[DFT-r2SCAN] Ca12HgO13 (I4/m): shear modulus = 74 GPa, Young's modulus = 183 GPa
[DFT-r2SCAN] Y3AlO6 (R-3): shear modulus = 71 GPa, Young's modulus = 185 GPa
[r2SCAN+rVV10] Li7MgBi (P3m1): shear modulus = 19 GPa, Young's modulus = 44 GPa
[DFT-r2SCAN] Os4Ir5 (I4/mmm): shear modulus = 263 GPa, Young's modulus = 643 GPa
[r2SCAN+rVV10] Cd2Zn2PSe2Br (Pc): shear modulus = 17 GPa, Young's modulus = 46 GPa
[r2SCAN+rVV10] BaHgSe2 (Pnma): shear modulus = 17 GPa, Young's modulus = 43 GPa
[DFT-r2SCAN] Ca6Te2O13 (P1): shear modulus = 50 GPa, Young's modulus = 128 GPa
[DFT-r2SCAN] GdHf6NbO16 (P1): shear modulus = 69 GPa, Young's modulus = 182 GPa
[r2SCAN+U] TiOsCl6 (Fdd2): shear modulus = 20 GPa, Young's modulus = 49 GPa
[r2SCAN+rVV10] LaAsS (Pnma): shear modulus = 46 GPa, Young's modulus = 115 GPa
[r2SCAN+rVV10] GaTaW11Se6S18 (P63/mcm): shear modulus = 30 GPa, Young's modulus = 73 GPa
[r2SCAN+rVV10] In4SiTe3Se (Pa-3): shear modulus = 20 GPa, Young's modulus = 50 GPa